Simulation summary

We ran r2SCAN on yttrium scandium sulfide (YScS) (space group Pmmn) and found that its volume is 23.4 Å³/atom.
We ran r2SCAN on plutonium tungsten nitride (PuWN3) (space group R3c) and found that its magnetisation is 0.93 T.
When Sr2LaPt9 (space group R-3m) is calculated with r2SCAN, the volume is 19.2 Å³/atom.
We ran r2SCAN on intermetallic Sc4MgPdCu2 (space group R-3m) and found that its resistivity times mean free path along worst axis is 18.1 ×10⁻¹⁶ Ω m².